Simulation summary

We ran r²SCAN on TiTa2O6 (space group P42/mnm) and found that its bulk modulus K is 211 GPa.

We ran r²SCAN on gallium antimonate (GaSbO₄) (space group Cmmm, No. 65) (temperature: 300) and found that its LTC in the direction of easiest heat flow at 300 K from the phonon Boltzmann equation at the r2SCAN level is 44.50 W/m·K, its isotopically pure average lattice thermal conductivity at 300 K (r2SCAN, BTE) is 33.40 W/m·K, its four-phonon (4ph) share of scattering among the phonons responsible for heat transport at 300 K from the Peierls–Boltzmann equation in r2SCAN is 4.5 %, its mean free path above which phonons carry half of the heat at 300 K (Boltzmann transport, r²SCAN) is 59.4 nm, its phononic thermal conductivity κ_ph parallel to the crystallographic a axis at 300 K from the BTE at the r2SCAN level is 18.77 W/m·K and its lattice thermal conductivity along the b axis at 300 K (BTE, r2SCAN) is 35.66 W/m·K.

When Ca₂Th₄P₅ (space group I4/mmm, No. 139) is calculated with r2SCAN, from the optical spectrum, the plasma frequency ω_p of the free electrons is 3.65 eV.

We ran r²SCAN on a (010)-oriented surface of HgBe₂Te₃ (space group Imm2, No. 44) and found that its E_vac − E_VBM is 5.45 eV.

We ran anisotropic Eliashberg theory in r2SCAN on LaBi₂ (space group Pnnm, No. 58) and found that its Tc within anisotropic Migdal-Eliashberg theory at the r2SCAN level is 0.5 K.

When Cr₅O₁₂ (space group Pbcn, No. 60) is calculated with r2SCAN+U, the mass density is 3.71 g/cc.

We ran r²SCAN on ScRu₄Si₃ (space group R3̄m, No. 166) and found that its modulus of rigidity is 113 GPa and its Young's modulus is 294 GPa.

We ran r²SCAN on a (210)-oriented surface of rutile germanium oxide and found that its surface energy γ is 1.42 J m⁻².

When Cs₄In₂BiSb₃ (space group Cmcm, No. 63) (temperature: 300) is calculated with r2SCAN+rVV10, the LTC in the direction of easiest heat flow at 300 K from the phonon Boltzmann equation at the r2SCAN level is 0.42 W/m·K, the isotopically pure average lattice thermal conductivity at 300 K (r2SCAN, BTE) is 0.28 W/m·K, the four-phonon (4ph) share of scattering among the phonons responsible for heat transport at 300 K from the Peierls–Boltzmann equation in r2SCAN is 19.5 %, the mean free path above which phonons carry half of the heat at 300 K (Boltzmann transport, r²SCAN) is 10.6 nm, the phononic thermal conductivity κ_ph parallel to the crystallographic a axis at 300 K from the BTE at the r2SCAN level is 0.42 W/m·K and the lattice thermal conductivity along the b axis at 300 K (BTE, r2SCAN) is 0.16 W/m·K.

When TaO(PO4) (space group P4/n) is calculated with DD-r2SCANH with spin-orbit coupling, the calculated band-gap energy is 6.73 eV.

When trirutile-type nickel antimonate is calculated with r2SCAN+U, the net magnetic moment μ is 0.00 μB/atom.

We ran r²SCAN on a (100)-oriented surface of KTaSb₂O₆ (space group Pa3̄, No. 205) and found that its surface energy γ is 0.60 J m⁻².

When Ba3CaCe3ThAs8 (space group R-3m) (temperature: 600, bands: hse06, carriers: holes, doping: 19) is calculated with derived from AMSET without the carriers' screening of phonons (r2SCAN's bands fitted to HSE06's, with spin-orbit coupling), and from the phonons' Boltzmann equation (r2SCAN+rVV10), the peak p-type ZT at 600 K with the lattice thermal conductivity scaled from 300 K is 0.44.

When ZnGeTeO₆ (space group P312, No. 149) is calculated with r²SCAN, the average volume per atom is 10.8 Å^3/atom.

When Sc₂SeS₂ (space group R3̄m, No. 166) (temperature: 300) is calculated with Boltzmann equation in r2SCAN+rVV10, the directionally averaged lattice thermal conductivity κ_L at 300 K from the r2SCAN phonon BTE is 8.47 W/m·K, the lattice thermal conductivity along the least conductive direction at 300 K (dispersion-corrected r2SCAN) is 1.66 W/m·K, the κ_L,max/κ_L,min at 300 K (r2SCAN, BTE) is 7.14, the mean phonon Γ/ω (r2SCAN+vdW, 300 K) is 1.0 % and the proportion of κ_L due to wave-like phonon tunnelling at 300 K (Boltzmann equation, r2SCAN) is 0.87 %.

We ran r²SCAN on the (021) surface of Ag3In8Ga (space group C2) and found that its surface energy γ is 0.59 J m⁻².

When CuAs2 (space group Pca21) is calculated with HSE06, the ΔE_f is -0.05 eV atom⁻¹.

When NiWO(PO₄)₂ (space group Pnma, No. 62) is calculated with r2SCAN+U (remark: the magnetic order is undecided), the net magnetic moment μ is 0.15 μB/atom.

When In₂SnTa₂O₆ (space group R3̄, No. 148) is calculated with r2SCAN+rVV10, the average volume per atom is 16.0 Å^3/atom.

When Mg₄Ti₅N₉ (space group C2/m, No. 12) is calculated with r²SCAN, the modulus of rigidity is 179 GPa and the Young's modulus is 426 GPa.

We ran HSE06 on AlWO₄ (space group C2/m, No. 12) (temperature: 300) and found that its component of the lattice thermal conductivity tensor along c at 300 K (DFT-HSE06, BTE) is 26.59 W/m·K.

When CsCl-type YCu is calculated with r2SCAN+rVV10, the average volume per atom is 20.5 Å^3/atom.

We ran LAK on Gd₅Zn₂As₃O₅ (space group P3m1, No. 156) (remark: the magnetic order is undecided) and found that its net magnetic moment μ is 0.47 μB/atom.

We ran r²SCAN on Y₃Ga₄Se (space group R3̄m, No. 166) (spin-orbit: if heavy) and found that its r2SCAN electron-phonon resistivity at 300 K in the lowest-resistivity direction, including any SOC correction is 33.76 micro-ohm cm, its resistivity anisotropy ρ_max/ρ_min (r2SCAN, with any spin-orbit correction) is 1.02, its phonon contribution to the resistivity at 77 K from Ziman's formula with the r2SCAN functional and any spin-orbit coupling (SOC) correction is 5.82 micro-ohm cm, its relative increase in electron-phonon resistivity with temperature at 300 K in r²SCAN (spin-orbit correction included, if any) is 0.356 % per K, its Drude transport lifetime τ_tr at T = 300 K is 12.4 fs and its r2SCAN plasma frequency is 3.40 eV.

We ran r2SCAN+rVV10 on ordered Ge₀.₅Si₀.₅As (space group P6₃mc, No. 186) and found that its ΔE_f is -0.06 eV atom⁻¹.

We ran ensemble Monte Carlo (on r2SCAN's valleys corrected by HSE06, with an input set by hand) on PbGe5O12 (space group P-31m) (bands: hse06, direction: fastest, kelvin: 300, field: 300, length: 50, alpha: 0.46) (remark: with an input chosen by hand, still rising where the simulation ends) and found that its peak electron drift velocity is 2.84 10⁷ cm/s.

We ran r2SCAN+U on Zn3Mn5O8 (space group R-3m) and found that its average volume per atom is 10.5 Å^3/atom.

When NbIn₄S₂ (space group P3̄m1, No. 164) is calculated with r2SCAN+rVV10, the ΔE_f is -0.56 eV atom⁻¹.

We ran r²SCAN on Ti₄Ag₃ (space group I4/mmm, No. 139) and found that its mass density is 7.14 g/cc, its signed distance to the hull of all other phases (positive above) is 1 meV/atom, its cohesive energy (E_coh) is 3.96 eV atom⁻¹ and its N(E_F) is 0.52 per eV per atom.

When V3CuZn (space group P4/nmm) is calculated with r²SCAN, the bulk modulus K is 133 GPa.

When a (021)-oriented surface of CuPt₃O₄ (space group Cmmm, No. 65) is calculated with r2SCAN+rVV10, the surface energy γ is 1.45 J m⁻².

We ran r2SCAN's bands fitted to HSE06's (with spin-orbit coupling) on BiSbTe₂Se₂ (space group Cm, No. 8) (temperature: 600, bands: hse06, carriers: electrons, doping: 19) and found that its bandgap of the input band structure (HSE06 with SOC) is 0.61 eV.